Computed values

hybrid DFT (HSE06) predicts that substitutional Fe on the Hf site in monoclinic HfO$_{2}$ [P2$_{1}$/c, #14] (net spin moment: 6 μB for charge +2, 5 μB for charge +1) (remark: the same atoms are lower as another defect; the spin is unsure; the host itself traps this carrier about as well) has a transition level above valence band (+2/+1) of 0.30 eV and a transition level below conduction band (+2/+1) of 5.42 eV.

G0W0@r2SCAN + r2SCAN+rVV10 relaxation energies predicts that an interstitial Ti atom in monoclinic As$_{2}$Se$_{3}$ (remark: a lower state may be missing; less sure for a partly filled d or f shell; not converged with the cell's size; not checked against measurements) has a transition level above valence band (0/-2) of 1.67 eV.

hybrid DFT (HSE06) gives a substitutional N atom in Si (net spin moment: 1 μB for charge 0, 0 μB for charge -1) a transition level above valence band (0/-1) of 0.93 eV and a transition level below conduction band (0/-1) of 0.21 eV.

HISS gives substitutional Li on the Zr site in monoclinic ZrO$_{2}$ [P2$_{1}$/c, #14] (net spin moment: 0 μB for charge -1, 1 μB for charge -2) (remark: one charge is never the lowest (negative U); this method missed its lab check) a transition level above valence band (-1/-2) of 2.62 eV and a transition level below conduction band (-1/-2) of 3.52 eV.

DFT (r2SCAN) predicts that an interstitial W atom in 4H-SiC (net spin moment: 1 μB for charge +3, 0 μB for charge +2) (remark: this method missed its lab check) has a transition level above valence band (+3/+2) of 0.24 eV and a transition level below conduction band (+3/+2) of 2.37 eV.

hybrid DFT (HSE06) predicts that substitutional Nb on the Zn site in ZnO (remark: less sure for a partly filled d or f shell; the host's gap may be too narrow) has a transition level above valence band (+3/+2) of 2.20 eV and a transition level below conduction band (+3/+2) of 0.34 eV.

dielectric-dependent range-separated hybrid r2SCAN gives OH on an outer site of N in free-standing monolayer MoSi2N4 (remark: such values missed their lab check) a transition level above valence band (+1/0) of 0.27 eV, a transition level below conduction band (+1/0) of 2.58 eV and a transition level relative to the vacuum level (+1/0) of -5.76 eV.

r2SCAN with HSE06 band edges predicts that interstitial Mo in ferroelectric LiNbO3 [R3c] (remark: a lower state may be missing; less sure for a partly filled d or f shell; an unsure finite-size correction; the host's gap is unsure; the guest may have taken a host atom's site) has a transition level above valence band (+4/+3) of 3.17 eV and a transition level below conduction band (+4/+3) of 1.86 eV.

r2SCAN+rVV10 predicts that Ag_In in free-standing monolayer InSe (remark: such values missed their lab check) has a transition level above valence band (+2/+1) of -0.69 eV, a transition level below conduction band (+2/+1) of 2.76 eV, a transition level relative to the vacuum level (+2/+1) of -6.96 eV, a transition level above valence band (+1/0) of -0.17 eV, a transition level below conduction band (+1/0) of 2.24 eV and a transition level relative to the vacuum level (+1/0) of -6.44 eV.

DD-RSH-CAM gives an interstitial W atom in cubic CaF$_{2}$ (remark: a lower state may be missing; spin-orbit coupling matters here, and is left out; less sure for a partly filled d or f shell; the host's gap may be too wide; this method missed its lab check) a transition level above valence band (+1/0) of 10.72 eV and a transition level below conduction band (+1/0) of 2.62 eV.

dielectric-dependent range-separated hybrid r2SCAN gives F adatom defect on a suspended 1T-ZrS$_{2}$ monolayer (remark: depends on the cell's size; the defect holds the carrier little better than the perfect sheet does; the same atoms are lower as another defect; such values missed their lab check) a transition level above valence band (+2/+1) of -0.12 eV, a transition level below conduction band (+2/+1) of 2.98 eV and a transition level relative to the vacuum level (+2/+1) of -7.63 eV.

DD-r2SCAN predicts that N on O's site next to interstitial H in β-Ga2O3 [C2/m] (in its lowest form at each charge) (remark: the pair may not be bound; its two charges lie on unlike sites or axes; not checked against measurements) has a transition level above valence band (+3/+2) of 1.54 eV, a pressure coefficient of the transition level's height above the valence band (+3/+2) of -9 meV/GPa and a pressure coefficient of the transition level's depth below the conduction band (+3/+2) of 53 meV/GPa.

r2SCAN+rVV10 predicts that Si on W's site in free-standing monolayer 2H-WSe2 (remark: such values missed their lab check) has a transition level above valence band (+1/0) of -0.05 eV, a transition level below conduction band (+1/0) of 1.75 eV, a transition level relative to the vacuum level (+1/0) of -5.39 eV, a transition level above valence band (0/-1) of 0.97 eV, a transition level below conduction band (0/-1) of 0.73 eV and a transition level relative to the vacuum level (0/-1) of -4.37 eV.

dielectric-dependent range-separated hybrid r2SCAN gives freestanding monolayer 2H-MoTe$_{2}$ with SH at the Te site (remark: such values missed their lab check) a transition level above valence band (+1/0) of 1.07 eV, a transition level below conduction band (+1/0) of 0.83 eV, a transition level relative to the vacuum level (+1/0) of -4.33 eV, a transition level above valence band (0/-1) of 1.62 eV, a transition level below conduction band (0/-1) of 0.28 eV and a transition level relative to the vacuum level (0/-1) of -3.78 eV.

DD-RSH-CAM predicts that Bi on La's site in hexagonal La2O3 [P-3m1] (remark: spin-orbit coupling matters here, and is left out; r2SCAN misplaces the host's 4f levels; the host's gap may be too wide) has a transition level above valence band (0/-3) of 4.68 eV, a transition level below conduction band (0/-3) of 1.61 eV, a transition level above valence band (-3/-4) of 4.91 eV and a transition level below conduction band (-3/-4) of 1.37 eV.

r2SCAN+rVV10 with HSE06 band edges + a hydrogenic model with r2SCAN's band mass predicts that substitutional N on the Te site in rhombohedral GeTe (remark: spin-orbit coupling matters here, and is left out; this method missed its lab check) has a transition level above valence band (0/-1) of 0.00 eV and a transition level below conduction band (0/-1) of 0.72 eV.